Simulation summary

## ScKO2 (space group R-3m), (10-14) facet
r2SCAN meta-GGA results
surface formation energy: 0.62 J/m²

## InCu2Ca (space group P6_3/mmc)
r2SCAN meta-GGA results
ΔEf: -0.21 eV per atom

## EuCsAsTe3 (space group P2_1/c), (100) facet
r²SCAN+rVV10 results
surface formation energy: 0.24 J/m²

## Hf4SiC2 (space group Cmcm), isolated Ru solute atom
r2SCAN meta-GGA results
E_sol(Ru_Si): 0.24 eV
enthalpy of solution of Ru substituting for Si at the solubility limit: 1.45 eV
ΔV per Ru-for-Si substitution: 2.1 Å3

## Sn3Zn2Ca3 (space group Cmcm)
r2SCAN meta-GGA results
crystallographic density Dx: 4.95 g cm⁻³
ΔE vs. competing phases: 41 meV atom⁻¹
cohesive energy of the solid: 2.96 eV per atom
N(EF): 0.18 per eV per atom

## Nb3Ta2C4 (space group C2/m)
r2SCAN meta-GGA results
ΔEf: -0.67 eV per atom

## Cu2ZnSiSe2S2 (space group Pc), (101) surface
r2SCAN meta-GGA results
surface formation energy: 0.48 J/m²

## CoLuC2 (space group Amm2)
r²SCAN+rVV10 results
shear modulus: 111 GPa
elastic modulus (E): 280 GPa

## In3ScN4 (space group Cm)
HSE06 hybrid DFT results
calculated Eg: 1.73 eV

## YRbSe2 (space group P6_3/mmc)
r2SCAN meta-GGA results
ΔEf: -2.03 eV per atom

## Al4CdSb4S (space group R3m)
HSE06 hybrid DFT results
calculated Eg: 1.35 eV

## Al3Nb12C8 (space group P6_3/mcm)
r2SCAN meta-GGA results
net magnetic moment μ: 0.00 μB/atom

## RuBi3O7 (space group C222_1)
r2SCAN meta-GGA results
elongation of the equilibrium crystal shape: 1
flatness of the equilibrium crystal habit: 1.082
surface area fraction of the dominant form on the equilibrium crystal shape: 33 %
Wulff-shape surface energy Σγ_hkl A_hkl/ΣA_hkl: 0.62 J/m²
formation energy ΔEf for a 5 nm crystallite: -1.165 eV per atom
Wulff shape sphericity Ψ: 0.95

## ZnMg2Se2S (space group Cmc2_1)
r²SCAN+rVV10 results
volume per atom: 23.6 Å³/atom

## Li3Cr2VO6 (space group C2/m)
r2SCAN meta-GGA results
surface oxygen vacancy formation energy: 5.26 eV

## ZnLa3Si3 (space group Imm2)
r2SCAN meta-GGA results
ΔEf: -0.76 eV per atom

## Ga15Cu32PtSc16 (space group Im-3m)
r2SCAN meta-GGA results
compression modulus: 121 GPa

## NdSb3Se6 (space group P2_1/m)
r²SCAN+rVV10 results
crystallographic density Dx: 5.75 g cm⁻³
ΔE vs. competing phases: 6 meV atom⁻¹

## NiYC2 (space group Amm2), (111) facet
RPA, on RPBE's structures results
CO adsorption energy (RPA): -1.38 eV

## PtMgSm (space group P-62m)
r2SCAN meta-GGA results
remark: 4f levels left out
calculated Eg: 0.00 eV

## Cd2HgTe3 (space group I-4m2)
r²SCAN+rVV10 results
crystallographic density Dx: 6.46 g cm⁻³
cohesive energy of the solid: 2.21 eV per atom

## Ag8Ge4TeSe4S7 (space group P1)
r2SCAN meta-GGA results
r2SCAN-calculated ε_inf: 8.12

## Nb3SiN (space group Cmcm)
r2SCAN meta-GGA results
crystallographic density Dx: 7.56 g cm⁻³
ΔE vs. competing phases: 29 meV atom⁻¹
cohesive energy of the solid: 6.68 eV per atom
N(EF): 0.36 per eV per atom

## CaBa2As2 (space group P2_1/c)
r²SCAN+rVV10 results
elongation of the equilibrium crystal shape: 1.06
flatness of the equilibrium crystal habit: 1.058
surface area fraction of the dominant form on the equilibrium crystal shape: 22 %
Wulff-shape surface energy Σγ_hkl A_hkl/ΣA_hkl: 0.68 J/m²
formation energy ΔEf for a 5 nm crystallite: -1.193 eV per atom
Wulff shape sphericity Ψ: 0.95